Sc2SbTe (space group P63/mmc, #194)
functional: r2SCAN+rVV10, harmonic
lowest wavenumber of the cell-doubling phonons calculated with r2SCAN (negative if imaginary): 40 cm⁻¹
highest Γ-point phonon frequency without LO-TO splitting (r2SCAN): 233 cm⁻¹
min. optical phonon freq. at Γ (DFT-r2SCAN, neg. if imag.): 75 cm⁻¹
⟨ωph⟩ (r2SCAN): 151 cm⁻¹
phonon zero-point energy computed with the r2SCAN functional: 28.1 meV atom⁻¹
ω_upper/ω_lower of the lowest phonon gap (r2SCAN, 1 if none): 1.21

Tb5Te7 (space group C2/m, #12)
functional: r2SCAN+rVV10, harmonic
lowest wavenumber of the cell-doubling phonons calculated with r2SCAN (negative if imaginary): 21 cm⁻¹
highest Γ-point phonon frequency without LO-TO splitting (r2SCAN): 167 cm⁻¹
min. optical phonon freq. at Γ (DFT-r2SCAN, neg. if imag.): 28 cm⁻¹
⟨ωph⟩ (r2SCAN): 99 cm⁻¹
phonon zero-point energy computed with the r2SCAN functional: 18.3 meV atom⁻¹
ω_upper/ω_lower of the lowest phonon gap (r2SCAN, 1 if none): 1

Li3Tb5Te8 (space group R-3m)
functional: r2SCAN+rVV10, harmonic
lowest wavenumber of the cell-doubling phonons calculated with r2SCAN (negative if imaginary): 36 cm⁻¹
highest Γ-point phonon frequency without LO-TO splitting (r2SCAN): 208 cm⁻¹
min. optical phonon freq. at Γ (DFT-r2SCAN, neg. if imag.): 48 cm⁻¹
⟨ωph⟩ (r2SCAN): 113 cm⁻¹
phonon zero-point energy computed with the r2SCAN functional: 21.1 meV atom⁻¹
ω_upper/ω_lower of the lowest phonon gap (r2SCAN, 1 if none): 1

BaSnSb2 (space group I4/mcm, #140)
functional: r2SCAN+rVV10, harmonic
lowest wavenumber of the cell-doubling phonons calculated with r2SCAN (negative if imaginary): 28 cm⁻¹
highest Γ-point phonon frequency without LO-TO splitting (r2SCAN): 177 cm⁻¹
min. optical phonon freq. at Γ (DFT-r2SCAN, neg. if imag.): 34 cm⁻¹
⟨ωph⟩ (r2SCAN): 98 cm⁻¹
phonon zero-point energy computed with the r2SCAN functional: 18.2 meV atom⁻¹
ω_upper/ω_lower of the lowest phonon gap (r2SCAN, 1 if none): 1.14

NiSbAs (space group Pmn21, #31)
functional: r2SCAN+rVV10, harmonic
lowest wavenumber of the cell-doubling phonons calculated with r2SCAN (negative if imaginary): 63 cm⁻¹
highest Γ-point phonon frequency without LO-TO splitting (r2SCAN): 269 cm⁻¹
min. optical phonon freq. at Γ (DFT-r2SCAN, neg. if imag.): 100 cm⁻¹
⟨ωph⟩ (r2SCAN): 173 cm⁻¹
phonon zero-point energy computed with the r2SCAN functional: 32.1 meV atom⁻¹
ω_upper/ω_lower of the lowest phonon gap (r2SCAN, 1 if none): 1

TeSO4 (space group Cc, #9)
functional: r2SCAN+rVV10, harmonic
lowest wavenumber of the cell-doubling phonons calculated with r2SCAN (negative if imaginary): 40 cm⁻¹
highest Γ-point phonon frequency without LO-TO splitting (r2SCAN): 1007 cm⁻¹
min. optical phonon freq. at Γ (DFT-r2SCAN, neg. if imag.): 81 cm⁻¹
⟨ωph⟩ (r2SCAN): 393 cm⁻¹
phonon zero-point energy computed with the r2SCAN functional: 73.1 meV atom⁻¹
ω_upper/ω_lower of the lowest phonon gap (r2SCAN, 1 if none): 1.06

SrIn2As2 (space group P63/mmc, #194)
functional: r2SCAN+rVV10, harmonic
lowest wavenumber of the cell-doubling phonons calculated with r2SCAN (negative if imaginary): 21 cm⁻¹
highest Γ-point phonon frequency without LO-TO splitting (r2SCAN): 212 cm⁻¹
min. optical phonon freq. at Γ (DFT-r2SCAN, neg. if imag.): 32 cm⁻¹
⟨ωph⟩ (r2SCAN): 130 cm⁻¹
phonon zero-point energy computed with the r2SCAN functional: 24.1 meV atom⁻¹
ratio of the upper to the lower edge of the first phononic band gap (r2SCAN with van der Waals correction, 1 if gapless): 1.04

CuAu-ordered Ga2SbAs (space group P-4m2)
functional: r2SCAN+rVV10, harmonic
lowest wavenumber of the cell-doubling phonons calculated with r2SCAN (negative if imaginary): 48 cm⁻¹
highest Γ-point phonon frequency without LO-TO splitting (r2SCAN): 248 cm⁻¹
min. optical phonon freq. at Γ (DFT-r2SCAN, neg. if imag.): 66 cm⁻¹
⟨ωph⟩ (r2SCAN): 163 cm⁻¹
phonon zero-point energy computed with the r2SCAN functional: 30.3 meV atom⁻¹
ω_upper/ω_lower of the lowest phonon gap (r2SCAN, 1 if none): 1